Compound & Symmetry & System & Theory & Remark & Result \\
\hline
fluorinated (-111) facet of m-ZrO$_{2}$ carrying 18.0 F per square nanometre & - & top Zr atom (originally bonded to already come out onto the surface, 6.4 Å from its site, and has 6 F) carrying 2 py (py = pyridine), rebuilt surface structure, A$_{cell}$ = 1.33 nm² & r2SCAN+rVV10 & crowded by its periodic images; includes a rearrangement of the surface; the surface has many rebuilt forms, and lower ones may exist; the surface is metastable, as it has a lower form & Bader charge of the Zr atom 2.79 e; summed ligand Bader charge 0.32 e; outward displacement of the Zr atom -0.08 Å; shortest Zr–surface bond length 2.17 Å; number of surface bonds retained by the Zr atom 3 \\
cubic cobalt disilicide & Fm-3m, No. 225 & unsupported (110) film with a thickness of 1.13 nm, made, slab of 6 atomic layers, ordered F adlayer (5 atoms/nm²) on the top surface, 300 K, transport along [1-10], projected onto atomic spheres & DFT-r2SCAN & - & proportion of the total ballistic conductance G$_{bal}$ on the Co and Si atoms of plane 6 from the top 22.3 % \\
hydroxylated α-Al2O3(0001), with 15.3 bridging OH per nm² & - & C atom (in C2F3O2; bonded to 3 F and C) of the adsorbed product of the step OH* + CF3COOH → O2CCF3* + H2O, coverage 0.73 per nm² & HSE06 ΔSCF on r2SCAN+rVV10 geometries & not checked against measurements; the product may have lower forms & C 1s core-level shift with respect to C bound to 3 F and another C in gaseous CF$_{3}$COOH -2.29 eV \\
C$_{2}$H$_{2}$* dissociation to 2 CH* on Ru(0001) pre-covered with 3.9 O atoms/nm² & - & periodic surface cell of 1.02 square nanometres & harmonic transition-state theory on RPBE//rev-vdW-DF2 & any barrier to entering the layer is left out & log10 of the reactive sticking coefficient at 300 °C, neglecting site blocking by the layer 0.0 \\
orthorhombic Rh$_{2}$Sb & Pnma, No. 62 & structure optimized with r2SCAN, axes chosen so that c > a > b & DFT-HSE06 & - & ballistic conductance per unit area across the (001) plane 0.331 ×10¹⁵ S/m²; ballistic conductance per unit area across the (100) plane 0.256 ×10¹⁵ S/m²; ballistic conductance per unit area across the (010) plane 0.304 ×10¹⁵ S/m²; ballistic conductance per unit area across the (110) plane 0.297 ×10¹⁵ S/m²; ballistic conductance per unit area across the (101) plane 0.304 ×10¹⁵ S/m²; ballistic conductance per unit area across the (011) plane 0.322 ×10¹⁵ S/m² \\
gaseous ReF5⁺ & - & doublet, cation of: rhenium pentafluoride & ωB97X-D3(BJ) & - & charge on the Re atom from Hirshfeld population analysis (HPA) 1.20 e; least positive fluorine partial atomic charge (Hirshfeld) -0.09 e; highest Hirshfeld charge on any F atom 0.01 e; Hirshfeld spin population ρ$_{spin}$(Re) 0.72; min. Hirshfeld spin on one F atom -0.01; highest Hirshfeld-partitioned spin population at a single F center 0.10 \\
charge-compensated Y-doped tetragonal Hf$_{0.5}$Zr$_{0.5}$O$_{2}$ (P42/nmc) with Y on 6.25% of cation sites and vacancies on 1.56% of O sites & - & film constrained in plane to the (111) net of the polar phase, biaxially strained by +2%, own lowest-energy orientation, alloy modeled by one Hf$_{15}$Zr$_{15}$Y$_{2}$O$_{63}$ SQS & HSE06 on r2SCAN+rVV10 geometries & not checked against measurements; the tetragonal cell is distorted, and is tetragonal only on average & highest occupied level relative to that of the polar Pca2_1 film, aligned at the anions 0.00 eV; conduction-band offset relative to the polar Pca21 film (anion-aligned) 0.53 eV \\
transition state for Si(OCH$_{3}$)$_{3}$(CH$_{2}$CH$_{2}$CH$_{3}$) + Si(NH$_{2}$)$_{4}$ → Si(NH$_{2}$)$_{3}$(NHSi(OCH$_{3}$)$_{2}$(CH$_{2}$CH$_{2}$CH$_{3}$)) + CH$_{3}$OH in the gas phase & - & singlet path; second reactant: a molecular model of an amino group; surface modeled: silicon nitride & ωB97X-D3(BJ) & - & magnitude of the imaginary vibrational frequency 1127 cm-1; net charge of the first reactant fragment from Hirshfeld population analysis -0.14 e \\
excess Li atom dissolved in methylated organosilicate (SiCOH), one –CH3 per Si & - & charge +1 e, most stable site in each amorphous cell, cell-averaged & DFT-r2SCAN & this method missed its lab check; the glass is a bond-switching model & shortest interatomic distance from Li 1.98 Å \\
Si3Ge (P-4m2) with P on 2.08% of the Ge sites (2.5×10²⁰ cm⁻³) & - & ordered alloy, periodic array of neutral dopants, at the undoped r2SCAN lattice, no spin-orbit coupling & TASK on r2SCAN geometries & not checked against measurements & E$_{F}$ − E$_{C}$ (rigid-band approximation, undoped host at the same electron concentration) 0.297 eV; DOS(E$_{F}$) of the pristine host under equivalent rigid-band electron doping 2.2e+21 per eV per cm³ \\
monolayer of MoS2, with one top S in 16 missing & - & recoil ejection of S from the surface, outermost S atom with 3 S-Mo bonds to the surface, 6.603 eV recoil along the outward surface normal, 1.40 nm² cell, 0 K, single trajectory & r2SCAN molecular dynamics & - & normal component of the S kinetic energy after 8.73 fs 5.20 eV; normal component of the S kinetic energy after 19.5 fs 2.96 eV; normal component of the S kinetic energy after 34.84 fs 1.14 eV; normal component of the S kinetic energy after 54.41 fs 0.67 eV; normal component of the S kinetic energy after 84.14 fs 0.44 eV \\
silylation channel of the gas-phase WCl$_{5}$ + SiH$_{4}$ reaction leading to W(SiH$_{3}$)Cl$_{4}$ + HCl & - & - & ωB97X-D3(BJ) & - & new W–Si bond length in the first product 2.54 Å; Mayer bond order of the new W-Si bond in the first product 0.95; Hirshfeld charge of W in the first product 0.41 e; H-Cl distance (new bond, second product) 1.28 Å; Mayer bond order of the new H-Cl bond in the second product 0.99 \\
H$_{2}$* cracking to 2 atomic H* on a NiSi(111) slab with an Ni/Si mixed termination & - & - & optB88-vdW//rev-vdW-DF2 & not checked against measurements & surface reaction energy ΔE, each adsorbate in its own cell -1.15 eV \\
WOCl4 adsorbed on W(110) & - & - & r2SCAN+rVV10//rev-vdW-DF2 & the same calculation in rev-vdW-DF2 missed its lab check; some starts fell apart, so it may be short-lived & adsorbate binding energy (negative = attractive) -5.32 eV; formation energy referenced to solid W and gas-phase HCl, H$_{2}$O and H$_{2}$ -6.53 eV \\
InGaZnO4 & P2/m & Hg on Ga's site, with its cations ordered, net spin 1 μB at charge 0 and 0 μB at charge -1 & HISS + one-dimensional multiphonon theory with HSE06 coupling & other routes probably dominate; such values missed their lab check badly, and real capture can be far faster & σ$_{p}$ (direct multiphonon, 300 K, q = -1) 4.2e-18 cm² \\
organosilicate glass (SiCOH) with one methyl group to each Si (modelled as Si22C22O33H66) & - & reaction Si-CH3 + H2O → Si-OH + CH4 of one molecule with one Si-CH3 bond, at one 1.84 Å bond picked as typical, with the attacked Si bonded to 3 O and 1 C, and the leaving C to 3 H and 1 Si at angles of 111°, 111° and 111° to the bond & PBE0-D3(BJ) on r2SCAN+rVV10 geometries & the glass is a bond-switching model & computed supercell bandgap at the Γ point prior to insertion of the molecule 7.60 eV; computed Γ-point band gap of the supercell in the pre-reaction complex 7.62 eV; computed Γ-point band gap of the cell at the transition state 7.01 eV; computed E$_{g}$(Γ) of the product cell 7.54 eV \\